Calculated properties

At the r2SCAN+rVV10 level, Cs2SnI3Cl (Immm) shows an E_form of -1.4 eV/atom.